DFT results

DFT (r2SCAN) gives an O atom (bonded to 1 In and 3 Zn; 3.64 Å from the defect) at interstitial H (charge +1; as a hydroxyl; nearest metals Zn at 2.4 Å, Zn at 2.4 Å, Zn at 2.5 Å, Zn at 2.5 Å and In at 3.0 Å) in amorphous indium zinc oxide with an atomic In:Zn ratio of 1:3 (remark: not checked against measurements; a learned potential made the glass; includes a lasting rearrangement of the glass; without the cell's charged background, about 0.2 eV higher per unit of positive charge; with the core hole its sign may differ) an initial-state O 1s binding energy relative to the average for oxygen in the defect-free film of 0.07 eV and a ΔEB(O 1s, initial state) with respect to the same site in the defect-free cell of 0.30 eV.
transition-state theory on r2SCAN+rVV10 gives Ti/Ir(100), single adatom at a close-packed step (remark: this method missed its lab check on barriers; the prefactor is assumed, and may be tenfold off) an exchange-mediated step-descent rate per path, 25 °C of 4.6e-12 s⁻¹, an exchange-mediated step-descent rate per path, 100 °C of 2.9e-07 s⁻¹, an exchange-mediated step-descent rate per path, 250 °C of 0.085 s⁻¹ and an exchange-mediated step-descent rate per path, 400 °C of 91 s⁻¹.
r2SCAN with semicore states predicts that an O atom (bonded to 5 Zn at 2.05 to 2.36 Å) in amorphous indium zinc oxide with an atomic In:Zn ratio of 1:2 (undefected host, quenched structure no. 3) (remark: such values missed their lab check; a learned potential made the glass) has a C_Q (e²qQ/h) of ¹⁷O of -2.73 MHz.
r2SCAN+rVV10 predicts that Ag(111) with adsorbed OH and no other surface species or termination layer (intact molecule, surface coverage 0.87 nm^-2) has a net QTAIM charge of the adsorbate of -0.61 e, a Φ(with adsorbate) − Φ(without adsorbate) of -0.19 eV and an adsorbate magnetic moment, Hirshfeld spin analysis, magnitude of 0.00 Bohr magnetons.
TASK gives an As dangling bond (backed by one As, one Ga and one In) with Se in place of the As near the interface of Al2O3 on As-terminated In0.5Ga0.5As(001) (1.3 Å into the In0.5Ga0.5As from interface 2, the lower As-terminated (001) face of In0.5Ga0.5As against Al2O3) (remark: one site in one model; the same calculation in HSE06 missed its lab check) a (0/-2) charge transition level above the VBM of In0.5Ga0.5As of 0.57 eV.
r2SCAN+rVV10 with HSE06 band edges predicts that tellurium-site fluorine in BiSbTe3 in P2/m (ordered alloy, 1e site, 2 Sb + 4 Bi neighbours at a mean 3.23 Å) (remark: an unsure finite-size correction; spin-orbit coupling matters here, and is left out; this method missed its lab check) has a (+1/−1) transition level above the valence band of 0.44 eV and a (+1/−1) transition level below the conduction band of 0.16 eV.
transition-state theory on RPBE with PBEsol's prefactor gives a sulfur adatom on rhodium (111) (remark: the same calculation in r2SCAN+rVV10 missed its lab check on barriers) a hopping rate per path in the easiest direction at 25 °C of 65000 s⁻¹, a hopping rate per path in the easiest direction at 100 °C of 2.6e+06 s⁻¹, a hopping rate per path in the easiest direction at 250 °C of 1.7e+08 s⁻¹ and a hopping rate per path in the easiest direction at 400 °C of 1.8e+09 s⁻¹.
r2SCAN+rVV10 predicts that the reaction Sn-O + H2 → Sn-H + H-O of one molecule with one Sn-O bond in glassy SnO2 (single 2.05 Å bond picked for low TS energy, attacked Sn 5-fold coordinated by O, leaving O 3-fold coordinated by Sn with its other bonds at 102° and 131° to this one) (remark: this method missed its lab check on reaction energies; a learned potential made the glass; other bonds change too; the search is unsure in glasses with a metal; reducing the cations instead may be far more favourable; the attacked bond doesn't fully break) has a Gibbs free energy of reaction at 25 °C with each gas at 1 bar of -0.11 eV, a Gibbs free energy of reaction at 400 °C with each gas at 1 bar of 0.37 eV and a Gibbs free energy of reaction at 900 °C with each gas at 1 bar of 1.02 eV.